Simulation summary

## SmPt4In (F-43m)
r²SCAN results
CIELAB lightness L*: 81
CIELAB red-green coordinate a*: -4
CIE b*: 1
chroma C*: 4

## Au2SbTe2 (P-3m1)
r2SCAN+rVV10 results
CIELAB lightness L*: 87
CIELAB red-green coordinate a*: -1
CIE b*: 6
chroma C*: 6

## DyAl3 (R-3m)
r²SCAN results
CIELAB lightness L*: 81
CIELAB red-green coordinate a*: 0.00
CIE b*: -3
chroma C*: 3

## Hf6Ga2Al (P-62m)
r²SCAN results
CIELAB lightness L*: 79
CIELAB red-green coordinate a*: -9
CIE b*: 9
chroma C*: 13